* Heusler Rh2CuSn: linear response in PBEsol EPC constant λ 0.10